First-principles data

Crystal; Space group; Functional; Softest optical mode frequency at q = 0 (negative if unstable) [cm^-1]
Ge2SeTe; P3m1; PET-OMat-S (machine-learned potential); 29.44
CdHgZnSe3; P3m1; Stillinger-Weber (force field); 43.32